Simulation summary

| crystal | symmetry | theory | remark | result | experiment |
|---|---|---|---|---|---|
| AgCsH6Ru | Cm, No. 8 | r²SCAN | - | hull distance 91 meV per atom; cohesive energy of the solid 2.72 eV/atom; theoretical density 4.90 g/cm³ | - |
| Li4Te8UY3 | R-3m, No. 166 | r2SCAN+rVV10 | - | n-type DOS effective mass 0.89 m₀; N_C (300 K) 2.1e+19 cm⁻³; energy separation to the next conduction band of the same spin 0.00 eV; m_h 26 m₀; density of states effective mass of holes 12 m₀; effective DOS N_v (T = 300 K) 1.1e+21 cm⁻³ | - |
| BaCoNb2O8 | P-1, No. 2 | r2SCAN+U | - | shear modulus μ 31.5 GPa; Young's modulus 76.9 GPa; Poisson's ratio (μ) 0.22; theoretical density 4.82 g/cm³; bulk modulus −V(∂P/∂V) 35.8 GPa; universal elastic anisotropy (A_U) 2.2 | - |
| OSc2YZr | P4/mmm, No. 123 | r²SCAN | - | unscreened free-carrier plasma energy ħω_p 2.39 eV; lowest plasmon energy 8.11 eV; LSPR quality factor −ε′/ε″ (λ = 633 nm) 0.17; solar absorptance of an opaque sample 44 %; visible light transmission (VLT) through a 10 nm film 33 %; interband ε_2 averaged over 800–2500 nm 36 | - |
| Ge5Li4O12 | P-1, No. 2 | HSE06 | - | calculated direct gap E_g^dir 5.11 eV; calculated E_g^SOC 5.09 eV | - |
| AlRhSc2 | P4/mmm, No. 123 | r²SCAN | - | scandium electric field gradient (V_zz) 0.37 ×10²¹ V/m²; asymmetry parameter η of the Sc EFG tensor 0.00; absolute value of the nuclear quadrupole coupling constant of scandium 1.97 MHz; highest nuclear quadrupole resonance frequency of scandium 0.421 MHz; rhodium electric field gradient (V_zz) -3.29 ×10²¹ V/m²; asymmetry parameter η of the Rh EFG tensor 0.00 | - |
| Mo2Rh | I4/mmm, No. 139 | r²SCAN | - | wavelength of the dip in R(λ) 440 nm; R at the reflectance dip 62 % | - |
| NaO2Ti | C2/m, No. 12 | r2SCAN+U | - | single-crystal elastic constant C44 45.0 GPa; single-crystal elastic constant C55 53.9 GPa; single-crystal elastic constant C66 117 GPa; single-crystal elastic constant C15 0.3 GPa; single-crystal elastic constant C25 -3.3 GPa; single-crystal elastic constant C35 -3.8 GPa | - |
| Pt2AgB2 | I4/mmm | r²SCAN | - | imaginary part of the interband dielectric function at 0.5 eV 11; imaginary part of the interband dielectric function at 0.75 eV 3.3; imaginary part of the interband dielectric function at 1 eV 4.6; imaginary part of the interband dielectric function at 1.25 eV 9.9; imaginary part of the interband dielectric function at 1.5 eV 9.9; imaginary part of the interband dielectric function at 2 eV 16 | - |
| LaO6Sb2 | P-31m, No. 162 | r²SCAN | - | ε′(633 nm) 4.0; imaginary part of the dielectric constant at a wavelength of 633 nm 1.4 | - |
| Al8Hf | I4/mmm, No. 139 | r²SCAN | - | spectral width of the hyperbolic regime 0.00 eV; interband ε_2 averaged over 800–2500 nm 102 | - |
| AtLuSe | Pmmn, No. 59 | r2SCAN+rVV10 | - | average Bader charge of Lu 1.89 e; average Bader charge of Se -1.29 e; average Bader charge of At -0.60 e | - |
| NaO6SbTe | P-31c, No. 163 | r²SCAN | - | average Bader volume of Na 8.8 Å³; average Bader volume of Sb 9.2 Å³; average Bader volume of Te 8.7 Å³; average Bader volume of O 15.7 Å³ | - |
| Fe3Mn2V4 | P-3m1, No. 164 | r²SCAN | - | plasma frequency ω_p 3.19 eV; Fermi velocity v_F (rms) 3.31 ×10⁵ m/s; ρ_0 × λ 17.6 ×10⁻¹⁶ Ω m²; lowest free-carrier plasma energy 2.65 eV; maximum plasma energy ħω_p 3.43 eV; best-axis ρλ 16.0 ×10⁻¹⁶ Ω m² | - |
| C12H14MoO3Si | P-1 | r2SCAN+rVV10 | - | electron effective mass m* 5.50 m₀ | - |
| FNa5O16Pr4Si4 | I-4, No. 82 | r²SCAN | 4f levels left out | pressure derivative of the band gap 65.0 meV/GPa; calculated volumetric deformation potential of the energy gap -6.27 eV; calculated volume deformation potential of the minimum direct band gap -6.17 eV; bulk modulus −V(∂P/∂V) 96.5 GPa | - |
| La4Zr3O12 | P-1 | r²SCAN | - | 2p orbital population per O atom (occupied states) 4.8; VBM-referenced center of mass of the occupied O 2p partial DOS -1.69 eV | - |
| YMgNpO6 | P-31c | r²SCAN | - | effective hole mass parallel to the ab plane 5.5 m₀; hole effective mass along the c axis 1.6 m₀ | - |
| C14H20N6O8S2Zn | P-1, No. 2 | r2SCAN+rVV10 | - | zinc electric field gradient (V_zz) -4.75 ×10²¹ V/m²; asymmetry parameter η of the Zn EFG tensor 0.53; absolute value of the nuclear quadrupole coupling constant of zinc 14.0 MHz; highest nuclear quadrupole resonance frequency of zinc 4.00 MHz; sulfur electric field gradient (V_zz) 21.5 ×10²¹ V/m²; asymmetry parameter η of the S EFG tensor 0.32 | - |
| MoO3 | Cmcm, No. 63 | r2SCAN+rVV10 shifted to the HSE06 gap | - | refractive index along the a axis at 589 nm 4.08; refractive index along the b axis at 589 nm 2.43; c-axis refractive index at 589 nm 3.39 | MoO3 (Pnma): refractive index 2.3 |
| PaPb2Rb3S6 | C2/m, No. 12 | r2SCAN+rVV10 | - | electron effective mass along the a axis 43 m₀ | - |
| Cl7PuTl4 | C2/m, No. 12 | r2SCAN+rVV10 shifted to the HSE06 gap | - | direct-transition absorption onset at α = 1 × 10⁴ cm⁻¹ 5.32 eV; calculated absorption threshold measured from the band-gap energy 1.68 eV; direct-transition absorption onset at α = 10 × 10⁴ cm⁻¹ 5.99 eV; direct absorption coefficient at 589 nm 0.00 per μm; maximum theoretical PV efficiency for a 0.5-micrometer-thick absorber (direct absorption only) 0.0 % | - |
| TiIrGa5 | P4/mmm | r²SCAN | - | reflectance at 450 nm 47 %; reflectance at 550 nm 51 %; reflectance at 633 nm 49 %; reflectance at 650 nm 49 % | - |
| AcBiO8V2 | I-4m2, No. 119 | r²SCAN | - | energy spacing of the two uppermost valence bands 0.00 eV | - |
| Ga4O7Sr | Pmn21, No. 31 | r2SCAN shifted to the HSE06 gap | - | refractive index along the a axis at 589 nm 1.77; refractive index along the b axis at 589 nm 1.75; c-axis refractive index at 589 nm 1.76 | - |
| C14H28MnN6O4S2 | P-1, No. 2 | r2SCAN+rVV10 | - | net magnetization 0.11 T | - |
| Ba3In2Si4 | C2/m, No. 12 | r²SCAN | - | volume 28.1 A^3/atom | - |
| gamma-BaAlF5 | P21 | r²SCAN | - | Pugh ratio (K/G) 2.44; longitudinal speed of sound 4.52 km s⁻¹; transverse speed of sound 2.32 km s⁻¹; v_m 2.60 km s⁻¹; Debye characteristic temperature 326 K; minimal lattice thermal conductivity (k_min) 0.90 W m⁻¹ K⁻¹ | - |
| AsSe3V3 | P63/m, No. 176 | r²SCAN | - | V–Se nearest-neighbor distance 2.50 angstrom; V–As nearest-neighbor distance 2.54 angstrom | - |
| SrPbO2 | P21/m | r2SCAN+rVV10 | - | electron mass parallel to the b-axis 0.67 m₀; m_e* (7° from [100]) 0.78 m₀; electron effective mass m_e* at 7° from the (001) normal 2.8 m₀ | - |
| Bi4La2Sn | I4/mmm, No. 139 | r2SCAN+rVV10 | - | La–Bi nearest-neighbor distance 3.41 angstrom; Sn–Bi nearest-neighbor distance 3.41 angstrom | - |
| Ge6LuMn6 | P6/mmm, No. 191 | r²SCAN | - | single-crystal elastic constant C11 274 GPa; single-crystal elastic constant C12 65.7 GPa; single-crystal elastic constant C13 59.1 GPa; single-crystal elastic constant C33 322 GPa; single-crystal elastic constant C44 85.3 GPa | - |